First-principles data

With HSE06, we obtain for extra H atom at an interstitial site near the amorphous ZrO₂/amorphous SiO₂ interface (depth of 0.8 Å in amorphous SiO₂ from interface 1, 1 O neighbor(s) in charge state +1, 1 Zr neighbor(s) in charge state -1) (remark: one site in one model; shallow levels aren't counted; includes a wider rearrangement of the stack; its depth differs with its charge) a most stable defect charge state with the Fermi energy at the amorphous ZrO₂ valence-band edge of 1 e and a stable charge state at the CBM of amorphous ZrO₂ of -1 e.
Calculations on vacant O site near the boundary between non-crystalline ZrO₂ and non-crystalline Al₂O₃ (d = 1.1 Å from interface 2 into a-Al₂O₃, first shell 2 Al / 1 Zr) with TASK (remark: one site in one model; shallow levels aren't counted; a lower structure may be missing) yield a most stable defect charge state with the Fermi energy at the amorphous ZrO₂ valence-band edge of 2 e and a stable charge state at the CBM of amorphous ZrO₂ of 0.00 e.